crystal; space group; functional; V/N [A^3/atom]
CaPdIn2; Cmcm, #63; r2SCAN; 22.7
BaAg2Se2; I4_1/amd, #141; r2SCAN+rVV10; 28.8